Simulation summary

r2SCAN+rVV10//rev-vdW-DF2 predicts that the reaction cyclo[CCCH2CH2CCCH2CH2]* → cyclo[CCCH2CH2CCCH2CH]* + H* on Ir(100) (remark: not checked against measurements) has a ΔE of reaction with adsorbates at infinite separation of -0.30 eV.
r2SCAN+rVV10//rev-vdW-DF2 predicts that the reaction Rh(CH2CHCHCH2)(Cp)* + O* → Rh(cyclo[CCHCHCHCH])(CH2CHCHCH2)* + OH* on Rh(100) (remark: this method puts whole depositions too far uphill; an adsorbate's ring lies on the surface, and has nearly left its metal) has a ΔE of reaction with adsorbates at infinite separation of -0.65 eV.